First-principles data

| Compound | Space group | Functional | m_h* (harmonic average over directions) [m_0] |
|---|---|---|---|
| Ba2SnO4 | Pnma | DFT-r2SCAN | 1.410 |